Calculated properties

crystal; symmetry; system; functional; remark; result
4H-SiC; #186; Ru-on-Si substitution (RuSi), at the h site of Si, total magnetic moment 0 μ_B for q = 0 and 1 μ_B for q = -1; HISS; such barriers missed their lab check, and real ones can be far lower; "classical electron capture barrier at charge 0 from the configuration coordinate diagram 0.10 eV; Eb (Marcus), electron capture, q = 0 0.09 eV"
anatase TiO2; I41/amd; Co on Ti's site, net spin 3 μB at charge +2 and 2 μB at charge +1, in a metastable form at charge +2; r2SCAN; "the same atoms are lower as another defect; from an extrapolated curve; such barriers missed their lab check, and real ones can be far lower"; "classical electron capture barrier at charge +2 from the configuration coordinate diagram 1.00 eV; Eb (Marcus), electron capture, q = +2 1.24 eV"
β-Si₃N₄; #176; Hf–vacancy defect pair (HfSi–VN), N site, CN = 3 (Si), d_avg = 1.73 Å, M = 1 μB (q = 0), 0 μB (q = -1); HISS; such barriers missed their lab check, and real ones can be far lower; "classical electron capture barrier at charge 0 from the configuration coordinate diagram 1.87 eV; Eb (Marcus), electron capture, q = 0 1.72 eV; classical hole trapping barrier from configuration-coordinate potential energy curves, defect charge -1 before capture 2.49 eV; ΔEb for h⁺ capture (Marcus), initial charge state -1 2.07 eV"
monoclinic HfO₂; -; Sn–Ta defect pair (SnHf–TaHf), total spin moment of 0 μB in the +1 charge state and 1 μB in the 0 charge state, with a metastable structure in the 0 charge state; r2SCAN; "one charge is never the lowest (negative U); from an extrapolated curve; such barriers missed their lab check, and real ones can be far lower"; classical electron capture barrier at charge +1 from the configuration coordinate diagram 0.01 eV
β-Ga₂O₃; #12; Pb-on-Ga substitution (PbGa), Ga site, CN = 6 (O), d_avg = 2.00 Å, M = 0 μB (q = +1), 1 μB (q = 0); DD-r²SCAN; "one charge is never the lowest (negative U); from an extrapolated curve; such barriers missed their lab check, and real ones can be far lower"; "classical electron capture barrier at charge +1 from the configuration coordinate diagram 0.00 eV; Eb (Marcus), electron capture, q = +1 0.00 eV"
diamond cubic Si; -; Pt–O defect pair (Pt_Si–Oᵢ), total magnetization (μB): 1 for q = +1, 0 for q = 0; HISS; "from an extrapolated curve; such barriers missed their lab check, and real ones can be far lower"; classical hole trapping barrier from configuration-coordinate potential energy curves, defect charge 0 before capture 0.00 eV
low quartz (SiO₂); -; B–P defect pair (BSi–PSi), total spin moment of 1 μB in the -1 charge state and 0 μB in the -2 charge state, with a metastable structure in the -1 charge state; HSE06; "one charge is never the lowest (negative U); the pair isn't bound at some charges; one vibration describes it poorly; such barriers missed their lab check, and real ones can be far lower"; "classical electron capture barrier at charge -1 from the configuration coordinate diagram 0.17 eV; Eb (Marcus), electron capture, q = -1 0.07 eV; ΔEb for h⁺ capture (Marcus), initial charge state -2 0.76 eV"